Calculated properties

With ωB97M-V/SMD//B3LYP-D4, we obtain for the aqueous cleavage of the Ge-Si bond of GeH(GeH3)2-SiH3 (a cluster model of SiGe) by OH⁻ (3 further explicit waters, etchant at 1 mol/L, direct path with no adduct) (remark: this method missed its lab check) a ΔG(separated reactants → reactant complex) at 25 °C of 32.4 kJ mol⁻¹, a relative Gibbs energy ΔG of the intermediate (bond cleaved, incoming group bound to the central atom, 25 °C, separated reactants as zero) of 109.6 kJ mol⁻¹, a relative Gibbs energy of TS2 (hydrogen transfer, 25 °C, separated reactants as zero) of 124.8 kJ mol⁻¹ and a Gibbs free energy change from the separated reactants to the product complex at 25 °C of 28.1 kJ mol⁻¹. Calculations on the aqueous oxidation of the In-As bond of InCl2(H2O)-AsH2 (a cluster model of InAs) by Br2 (3 further explicit waters, etchant at 1 mol/L, one-step oxidation) with PBE0-D3(BJ)/SMD//B3LYP-D4 (remark: this method missed its lab check; includes the metal's uptake of water; the metal may hold too few waters) yield a ΔG(separated reactants → reactant complex) at 25 °C of 8.2 kJ mol⁻¹ and a Gibbs free energy change from the separated reactants to the product complex at 25 °C of -182.8 kJ mol⁻¹.